DFT results

optB86b-vdW on r2SCAN geometries run on Ni2Al3 (P-3m1), dissolved Ru, rich limits set by the pure elements or spontaneous vacancies, ignoring other compounds (remark: the same calculation in r2SCAN missed its lab check; this route is in doubt) finished: activation energy for Ni-vacancy-mediated diffusion at equilibrium under Ni-rich conditions, referenced to the most stable site = 4.42 eV, equilibrium activation energy for diffusion by the Al vacancy mechanism, relative to its most stable site (Ni-rich limit) = 3.32 eV, equilibrium activation energy for diffusion by the Ni vacancy mechanism, relative to its most stable site (Al-rich limit) = 2.88 eV, activation energy for Al-vacancy-mediated diffusion at equilibrium under Al-rich conditions, referenced to the most stable site = 6.92 eV